formula & space group & method & result \\
\hline
NZP-type CsHf$_2$O$_{12}$P$_3$ & - & r2SCAN & electron mass (in the ab plane) 2.7 m_e; electron mass (along c) 3.5 m_e \\
Fe3AsN & I4/mcm & r2SCAN & plasma frequency 2.13 eV; rms Fermi velocity 2.08 ×10⁵ m/s; resistivity times mean free path 24.7 ×10⁻¹⁶ Ω m²; lowest plasma frequency 1.33 eV; highest plasma frequency 2.43 eV; resistivity times mean free path along best axis 20.0 ×10⁻¹⁶ Ω m² \\